Computed values

Crystal  Case  Functional  Remark  Initial-state chemical shift of the O 1s binding energy from its mean in the defect-free film [eV]  Defect-induced initial-state shift in the O 1s binding energy of the same atom [eV]
melt-quenched amorphous InGaZnO₄ (quench rate 270 K/ps)  O atom (bonded to 1 In, 1 Ga and 1 Zn; 2.57 Å from the defect) at an O vacancy holding one H (charge -1; as H on metal; the missing O was bonded to 2 In, 1 Ga and 1 Zn; nearest metals Ga at 1.8 Å, Zn at 1.9 Å, In at 2.3 Å, In at 3.5 Å and In at 3.6 Å)  r²SCAN  not checked against measurements; a learned potential made the glass; metals trap two of the electrons, and in HSE06 such forms are almost never as stable as charge +1; includes a lasting rearrangement of the glass; without the cell's charged background, about 0.2 eV higher per unit of positive charge; with the core hole its sign may differ  0.15  0.24